Simulation summary

| Compound | Space group | Method | Formation enthalpy [eV/atom] |
|---|---|---|---|
| GeMnTe2 | P4/mmm, tetragonal | r²SCAN+rVV10 | -0.27 |